DFT results

Task: estimate the HSE06 result for B3AlN3As (space group No. 6).
Answer: cell volume per atom 10.0 Å^3/atom

Task: estimate the GFN1-xTB (tight binding) result for CSi7 (space group No. 25).
Answer: cell volume per atom 18.8 Å^3/atom

Q: What does GAM give for GaAl2In2BAs6 (space group No. 8)?
A: The cell volume per atom is 24.2 Å^3/atom.

Q: What does PET-OMat-S (machine-learned potential) give for Cd3Mg3S2Se4 (space group P3m1)?
A: The cell volume per atom is 27.1 Å^3/atom.

Q: What does HSE06 give for Na3TeF (space group Pm-3m) (-1.6% biaxial strain in the (001) plane)?
A: The cell volume per atom is 20.1 Å^3/atom.

Q: What does MACE-MPA-0 (machine-learned potential) give for IrRhAl4 (space group C2/m)?
A: The cell volume per atom is 14.2 Å^3/atom.

Q: What does r2SCAN+D3(BJ) give for ErHBr2 (space group P63/mmc)?
A: The cell volume per atom is 21.6 Å^3/atom.

Q: What does PBEsol give for LaIrPt (space group No. 187)?
A: The cell volume per atom is 21.9 Å^3/atom.